Simulation summary

Formula & Space group & Functional & Theoretical density [g/cm³] & Formation energy with respect to competing phases [meV/atom] & Cohesive energy (E_coh) [eV atom⁻¹] & Density of states at the Fermi level [per eV per atom] \\
\hline
Ru2PtSn6 & P-3m1, trigonal & DFT-r2SCAN & 9.43 & 66 & 4.40 & 0.49 \\